Crystal & System & Theory & Remark & Result \\
\hline
am-InGaZnO$_{4}$ & O atom (bonded to 1 In, 1 Ga and 2 Zn; to 1 In and 3 Zn without the defect; 3.68 Å from the defect) at an O vacancy holding two H (charge +2; as one H on metal and a hydroxyl; the missing O was bonded to 1 In and 2 Ga; nearest metals Ga at 1.9 Å, Ga at 2.1 Å, In at 2.3 Å, Zn at 2.9 Å and Zn at 3.1 Å) & DFT (r2SCAN) & such values missed their lab check; a learned potential made the glass; includes a lasting rearrangement of the glass & quadrupole coupling C_Q of ¹⁷O 1.53 MHz; field-gradient asymmetry η 0.79 \\
monoclinic HfO2(010) between W(110) electrodes & W atom (bonded to 1 O at 2.02 Å and 9 W at 2.59 to 3.29 Å; in the electrode's outer plane) in a stack & LAK ΔSCF on r²SCAN geometries & atoms' shifts narrowly missed their lab check; one small model of the interface & core-level W 4f7/2 binding energy (from the Fermi level, calibrated to one measured line) 31.48 eV; core-level W 4f binding-energy shift (relative to the mean line inside the electrode) 0.40 eV \\
self-trapped holes (a peroxide at charge +2) in amorphous In-Ga-Zn oxide (In:Ga:Zn = 1:3:6) & on atoms within a few Å of an O site at the top of the valence band, originally bonded to Zn at 1.93 Å, Zn at 2.02 Å, Zn at 2.03 Å, Zn at 2.13 Å & DD-PBE0 & a learned potential made the glass; not checked against measurements, and a related check on crystals missed; a single hole may be bound too weakly; one site in one model; includes a lasting rearrangement of the glass; a lower form of another sort isn't counted & effective correlation energy U -0.91 eV \\
MoOBr$_{3}$_ads → MoBr$_{3}$_ads + O_ads on silicon-terminated Mo$_{3}$Si(110) & - & RPBE//rev-vdW-DF2 & this method puts whole depositions too far uphill & reaction energy (each species adsorbed separately) -0.28 eV \\